Computed values

SnIn₇Au₂ [#1] was studied in hybrid DFT (HSE06), where its volume equals 25 Å³/atom.